First-principles data

1. Rb2CdO2 [Ibam]: DFT-HSE06 calculated energy gap 2.67 eV
2. monoclinic ordered Mg0.5Zn0.5HfN2 [Pm]: DFT-HSE06 calculated direct gap E_g^dir 3.35 eV
3. trigonal CaAl2Ge2 [P-3m1]: DFT-r2SCAN magnetic moment per atom 0.00 μB/atom
4. monoclinic barium bismuthate [C2/m]: r²SCANh formation enthalpy -1.97 eV per atom
5. hexagonal BaZrWO6 [P6322]: DFT-r2SCAN magnetic moment per atom 0.00 μB/atom
6. Ba2ZrGeO6 [R-3m]: DFT-r2SCAN cell volume per atom 14.0 Å^3/atom
7. orthorhombic CuTa2S4 [Pmc21]: r²SCAN+rVV10 volumetric mass density 7.34 g/cm^3, ΔE vs. competing phases -6 meV per atom, cohesive energy of the solid 5.83 eV per atom, DOS at the Fermi level 0.29 per eV per atom
8. monoclinic Li2Ni3O6 [C2/m]: r²SCANh magnetic moment per atom 0.00 μB/atom
9. hexagonal sodium peroxide [P-62m]: DD-r²SCANH calculated energy gap 6.83 eV
10. MnFeP4 [P21212]: DFT-PBE maximum local magnetic moment 0.91 μ_B, volume magnetization μ_0M 0.15 T, absolute DOS spin polarization at E_F 100 %, energy of the lowest non-ferromagnetic order relative to the ferromagnetic state 15.7 meV per magnetic atom
11. rhombohedral Ti2RuP3 [R-3c]: DFT-r2SCAN volumetric mass density 5.43 g/cm^3, ΔE vs. competing phases 83 meV per atom, cohesive energy of the solid 5.33 eV per atom, DOS at the Fermi level 0.58 per eV per atom
12. monoclinic VClF2 [C2/c]: a test of r²SCAN+U's magnetic order (no splitting calculated) average altermagnetic spin splitting (HSE06) 0.000 eV